Crystal  Space group  System  Functional  Result
Zn3SeTe2  I-4m2  -1.2% uniaxial strain along [001]  GGA-PBEsol  average volume per atom 26 Å³ per atom
GaAl2N3  #156  shear strain of +1.5% between the [11-20] and [1-100] directions  PET-OMat-S+D3(BJ) (machine-learned potential)  energy relative to the unstrained structure 1.068 meV per atom; shear stress 2.073 GPa